1. F_O defect at a head-to-tail 90° (101) domain wall in tetragonal PbTiO3, +1 charge state, defect on the (0.5, 0, 0.5) site of the nonpolar parent phase's unit cell, one defect for every 89 Å² of wall: r2SCAN+rVV10 shortest bond of F (at its best place at the wall) 2.09 Å, Bader charge of F (at its best place at the wall) -0.81 e, shortest bond of F (in its preferred domain) 2.09 Å, Bader charge of F (in its preferred domain) -0.81 e